r2SCAN run on Ba1 Ca2 Ni1 Sr1 (P4/mmm) finished: shortest Ca–Ni bond length = 2.89 Å, shortest Sr–Ni bond length = 2.97 Å, shortest Ba–Sr bond length = 4.09 Å
r2SCAN run on VMn2Co (P4/mmm) finished: DOS at EF = 0.53 per eV per atom
HSE06 run on Ag1 Br4 Np1 (P2/m) finished: calculated minimum vertical gap between the valence and conduction bands = 3.02 eV
r²SCAN+rVV10 shifted to the HSE06 gap run on Cs1 La2 Li1 S4 (Cmcm) finished: n(0) = 2.21, high-frequency dielectric constant = 4.87, RI at 589 nm = 2.32, static electronic birefringence = 0.037, birefringence at a wavelength of 589 nm = 0.046, reciprocal dispersive power = 14
r2SCAN run on In1 Zn1 Zr1 (P63/mmc) finished: ΔEf = -0.36 eV per atom
r2SCAN run on Ba2 Ir3 Mn1 O12 (R-3m) finished: K0 = 119 GPa
r²SCAN+rVV10 shifted to the HSE06 gap run on Rb1 Se2 Y1 (P63/mmc) finished: n(0) = 2.24, high-frequency dielectric constant = 5.03, RI at 589 nm = 2.38, static electronic birefringence = 0.089, birefringence at a wavelength of 589 nm = 0.121, reciprocal dispersive power = 12
r2SCAN run on F2 O12 Sr3 Ta4 (R-3m) finished: tantalum 5d occupation number per atom = 2.3, centroid of the occupied Ta 5d PDOS (E_VBM = 0) = -3.72 eV, oxygen 2p occupation number per atom = 5.0, centroid of the occupied O 2p PDOS (E_VBM = 0) = -2.37 eV, fluorine 2p occupation number per atom = 5.7, centroid of the occupied F 2p PDOS (E_VBM = 0) = -3.23 eV
r2SCAN run on CuCrS2 (R3m) finished: Cr NQCC (absolute value) = 0.210 MHz, Cr NQR frequency ν_NQR (highest line) = 0.105 MHz
r²SCAN+U run on Cl4 In1 U1 (C2/c) finished: E_hull = 55 meV/atom, ρ = 4.13 g/cm3
r²SCAN+U+rVV10 run on Cl3 Cr1 Hg1 (R-3) finished: size of the spin moment per chromium atom with spin-orbit interaction included = 2.77 μ_B, net spin magnetisation including spin-orbit coupling = 3.02 μB per formula unit
r²SCAN+rVV10 run on C14H24FeKN8 (I4/m) finished: zz component of the K electric-field-gradient tensor in its principal axis system = -1.67 ×10²¹ V/m², asymmetry parameter η of the K EFG tensor = 0.18, K NQCC (absolute value) = 2.43 MHz, K NQR frequency ν_NQR (highest line) = 1.22 MHz, zz component of the Fe electric-field-gradient tensor in its principal axis system = -12.6 ×10²¹ V/m², asymmetry parameter η of the Fe EFG tensor = 0.20